{"compound": "NaCrO2", "space_group": "C2/m", "system": "-4.5% isotropic strain within the (001) plane", "method": "PBEsol", "distance from Cr to its farthest first-shell neighbor [Å]": 1.977, "strain perpendicular to the (001) plane [%]": 2.891}
{"compound": "InCrBr3", "space_group": "P21/c", "system": "-0.5% isotropic strain within the (001) plane", "method": "rev-vdW-DF2", "distance from Cr to its farthest first-shell neighbor [Å]": 2.566, "strain perpendicular to the (001) plane [%]": 0.574}
{"compound": "CrPtTe4", "space_group": "P2/m", "system": "pressurized to 8 GPa", "method": "rev-vdW-DF2", "distance from Cr to its farthest first-shell neighbor [Å]": 2.643, "relative change in volume ΔV/V0 [%]": -10.56}
{"compound": "V3CrO8", "space_group": "Cmmm", "method": "PBEsol", "distance from Cr to its farthest first-shell neighbor [Å]": 1.924}
{"compound": "CrGa4", "space_group": "C2/m", "system": "+2% isotropic strain within the (001) plane", "method": "PBE", "distance from Cr to its farthest first-shell neighbor [Å]": 2.920, "strain perpendicular to the (001) plane [%]": -1.466}
{"compound": "W2MoCrN4", "space_group": "Cm", "system": "+0.75% isotropic strain within the (100) plane", "method": "PBE", "remark": "doubtful", "distance from Cr to its farthest first-shell neighbor [Å]": 2.205, "strain perpendicular to the (100) plane [%]": -0.430}
{"compound": "MoCr2Si6", "space_group": "C222", "system": "-0.5% isotropic strain within the (010) plane", "method": "PBEsol", "distance from Cr to its farthest first-shell neighbor [Å]": 2.588, "strain perpendicular to the (010) plane [%]": 0.239}
{"compound": "CrFeAlSb", "space_group": "P21", "system": "[001] axis strained uniaxially by +1%", "method": "PBE", "distance from Cr to its farthest first-shell neighbor [Å]": 3.149, "mean lateral strain ε_lat [%]": -0.281}